First-principles data

| compound | case | theory | remark | log10 of the equilibrium fractional coverage of the molecular (non-dissociated) precursor state at 250 °C, ignoring its reactions |
|---|---|---|---|---|
| OH-terminated amorphous HfO2 (6.7 OH nm⁻²) | SiCl4 adsorbed, lateral cell area 1.19 nm², under 10 Pa of gas | transition-state theory on optB88-vdW//r2SCAN+rVV10 | not checked against measurements; one patch of a glass that a learned potential made | -2.5 |
| OH-terminated amorphous SiO2 (4.1 OH nm⁻²) | H2O adsorbed on a full inhibitor layer of trimethoxy(phenyl)silane (bound by SiPh(OMe)3 + H* → SiC8H11O2* + CH4O; 2.1 per nm²), lateral cell area 1.45 nm², under 10 Pa of gas | transition-state theory on r2SCAN+rVV10 | this method missed its lab check on layers' densities and losses; one patch of a glass that a learned potential made; the slab has a lower form | -5.5 |
| bare (100) face of TiN | (1,3-cyclohexadiene)(p-cymene)ruthenium adsorbed on a full inhibitor layer of butanethiol (bound by BuSH → C4H9S* + ½ H2; 5.6 per nm²), less one molecule per cell,, lateral cell area 1.78 nm², under 10 Pa of gas | transition-state theory on optB88-vdW//r2SCAN+rVV10 | not checked against measurements; the reference layer relaxed to a lower form; with estimated vibrations | -6.8 |
| pristine Ru(0001) | bis(ethylcyclopentadienyl)ruthenium adsorbed on a full inhibitor layer of phenol (bound by phenol → C6H5O* + ½ H2; 2.5 per nm²), less one molecule per cell,, lateral cell area 1.57 nm², under 10 Pa of gas | transition-state theory on r2SCAN+rVV10 | not checked against measurements; with estimated vibrations | -4.5 |
| pristine W(110) | (tert-butylimido)tris(dimethylamido)tantalum adsorbed on a full inhibitor layer of butanethiol (bound by BuSH → C4H9S* + ½ H2; 6.1 per nm²), less one molecule per cell,, lateral cell area 1.48 nm², under 10 Pa of gas | transition-state theory on optB88-vdW//r2SCAN+rVV10 | not checked against measurements; the reference layer relaxed to a lower form; with estimated vibrations | -7.4 |
| amorphous Al2O3 with 7.2 OH per nm² | trimethylindium adsorbed on a full inhibitor layer of aniline (bound by aniline + OH* → C6H6N* + H2O; 4.5 per nm²), 1.11 nm² cell, gas at 10 Pa | transition-state theory on r2SCAN+rVV10 | not checked against measurements; one patch of a glass that a learned potential made; the slab has a lower form; with estimated vibrations | -8.1 |
| pristine Cu(110) | tricarbonyl(trimethylenemethane)ruthenium adsorbed on a full inhibitor layer of aniline (bound by aniline → C6H6N* + ½ H2; 3.7 per nm²), lateral cell area 1.08 nm², under 10 Pa of gas | transition-state theory on optB88-vdW//r2SCAN+rVV10 | not checked against measurements; with estimated vibrations | -7.2 |